Q: What does DFT (PBEsol) give for a single Co adatom on Mo(110) with 0.25 ML Cr substituted into the top layer (remark: functionals disagree on its spin; the added element's arrangement is assumed)?
A: The adatom–Mo bond length (shortest) at the lowest-barrier diffusion transition state is 2.26 angstrom, the vertical distance above the clean surface's outermost atom at the saddle of the minimum-barrier hop is 1.75 angstrom, the Bader charge at the saddle point of the lowest-barrier hop is -0.30 e and the Hirshfeld spin moment (absolute value) of the diffusing adatom at the top of the lowest hopping barrier is 1.13 μB.